DFT results

Task: estimate the r²SCAN result for Li2HgSiO4 [No. 121].
Answer: ion-clamped dielectric constant (r²SCAN) 3.68

Task: estimate the r²SCAN result for IrInSi3P4 [No. 1].
Answer: ion-clamped dielectric constant (r²SCAN) 13.74

Q: What does r²SCAN give for InGaN2 [No. 33]?
A: The ion-clamped dielectric constant (r²SCAN) is 6.64.

Q: What does r²SCAN give for RbK3Cu12Se8 [P-3m1]?
A: The ion-clamped dielectric constant (r²SCAN) is 5.58.

Task: estimate the r²SCAN result for GeSiB5 [No. 5].
Answer: ion-clamped dielectric constant (r²SCAN) 9.04

Q: What does r²SCAN give for CdZn4Te4S [No. 44]?
A: The ion-clamped dielectric constant (r²SCAN) is 7.39.

Q: What does r²SCAN give for NaNdSe2 [No. 166]?
A: The ion-clamped dielectric constant (r²SCAN) is 5.64.

Q: What does r²SCAN give for Sr2HfO4 [P42/ncm]?
A: The ion-clamped dielectric constant (r²SCAN) is 3.76.

Q: What does r²SCAN give for Y2O2Se [No. 164]?
A: The ion-clamped dielectric constant (r²SCAN) is 5.07.

Task: estimate the r²SCAN result for Cs2GeSb2 [No. 72].
Answer: ion-clamped dielectric constant (r²SCAN) 6.69

Q: What does r²SCAN give for Ca4Sc7HfZr4AsS23 [No. 1]?
A: The ion-clamped dielectric constant (r²SCAN) is 6.56.

Q: What does r²SCAN give for Ga2S3 [No. 44]?
A: The ion-clamped dielectric constant (r²SCAN) is 5.48.
Experimentally, Ga2S3 (γ, F-43m) has an electronic permittivity of 5.8 (298 K, infrared reflectivity).

Task: estimate the r²SCAN result for MgSc4Al6O16 [Cm].
Answer: ion-clamped dielectric constant (r²SCAN) 3.35

Q: What does r²SCAN give for ZnBe4Se5 [Cmc21]?
A: The ion-clamped dielectric constant (r²SCAN) is 5.74.

Task: estimate the r²SCAN result for In2AlP3 [No. 44].
Answer: ion-clamped dielectric constant (r²SCAN) 8.70

Task: estimate the r²SCAN result for Ca4SnS5 [C2/m].
Answer: ion-clamped dielectric constant (r²SCAN) 5.71